First-principles data

Compound  Symmetry  Functional  net magnetic moment μ [Bohr magnetons per atom]
Ga$_3$LaO$_6$  I4$_1$/acd  DFT (r2SCAN)  0.00